OH-terminated amorphous SiO2 (4.1 OH nm⁻²), reaction O-H* + SiH3Cl → O-SiH3* + HCl (first ligand exchange), 1.45 nm² cell; RPBE//r2SCAN+rVV10 (remark: r2SCAN+rVV10 missed its lab check on barriers; one patch of a glass that a learned potential made); activation energy Ea measured from the adsorbed state: 1.12 eV; ΔETS (vs. separated reactants): 1.20 eV; reverse barrier height measured from the adsorbed product state: 1.04 eV; overall kinetic barrier (largest E_later − E_earlier over all pairs of states, counting desorption): 1.20 eV